{"formula": "amorphous TiO2 surface with an OH density of 4.1 nm⁻²", "case": "reaction [C2H3O2]* + Hf(NMe2)4 → NMe2* + [C2H3O2]Hf(NMe2)3* (Hf(NMe2)4 = tetrakis(dimethylamido)hafnium) at a full inhibitor layer of acetic acid (bound by AcOH + OH* → C2H3O2* + H2O; 4.1 per nm²), 1.46 nm² cell, gas at 10 Pa", "xc": "transition-state theory on rev-vdW-DF2//r2SCAN+rVV10", "remark": "not checked against measurements; a higher saddle may lie on the way; an unconfirmed saddle; in the adsorbed product the ligand only bridges to the surface; one patch of a glass that a learned potential made; the product can fall back, so it assumes a further step that takes 1 s; with estimated vibrations", "lg(r_net / s⁻¹) per site, competing pathways excluded, T = 150 °C": -14.3, "lg(r_net / s⁻¹) per site, competing pathways excluded, T = 250 °C": -15.1, "lg(r_net / s⁻¹) per site, competing pathways excluded, T = 350 °C": -15.6}
{"formula": "HfSiO4", "sg": "I41/amd", "case": "Si on Hf's site, charge +1, spin 1/2, about C1 symmetry, nucleus: Hf with 8 O at 2.06 to 2.52 Å, 2.15 Å from the atom with the most spin", "xc": "DFT-HSE06", "remark": "a lower, rearranged state exists; the isotropic part lacks core polarization", "¹⁷⁷Hf Fermi contact hyperfine interaction [MHz]": -15.8, "dipolar ¹⁷⁷Hf hyperfine coupling constant T (A∥ = a_iso + 2T) [MHz]": 0.30}
{"formula": "amorphous InGaZnO4 (a-InGaZnO4)", "case": "O atom (bonded to 2 In and 1 Zn; to 3 In and 1 Zn without the defect; 2.69 Å from the defect) at interstitial H (charge +1; as a hydroxyl; nearest metals Ga at 2.4 Å, In at 2.6 Å, Ga at 2.8 Å, Ga at 2.9 Å and Zn at 3.0 Å)", "xc": "DFT-r2SCAN", "remark": "not checked against measurements; a learned potential made the glass; includes a lasting rearrangement of the glass; without the cell's charged background, about 0.2 eV higher per unit of positive charge; with the core hole its sign may differ", "O 1s binding energy shift in the initial-state approximation, relative to the O mean in the pristine film [eV]": -0.26, "ΔE_B(O 1s, initial state) with respect to the same site in the defect-free cell [eV]": 0.15}
{"formula": "gaseous BCl(OSiMe3)", "case": "name: chloro(trimethylsiloxo)boron", "xc": "ωB97M-V//ωB97X-D3(BJ)", "remark": "not checked against measurements", "IP_ad [eV]": 5.77}